1. MnK2GeF6 in R-3, No. 148, +1% biaxial strain in the (0001) plane: DFT (PBEsol) net spin moment 0.50 Bohr magnetons per atom
2. Ru4IrCoSi2 in P-4m2: DFT-LDA net spin moment 0.01 Bohr magnetons per atom
3. Ga2Se2S in R3m, No. 160: vdW-DF-cx lowest Γ-point phonon frequency excluding acoustic modes (imaginary reported as negative) 32.39 1/cm
4. In3AlMo2Sc in Cm, No. 8: r2SCAN+D3(BJ) (remark: doubtful: it includes the strain energy of another functional's geometry) energy difference ΔE with respect to the Fmm2 ordered configuration 2.356 meV atom⁻¹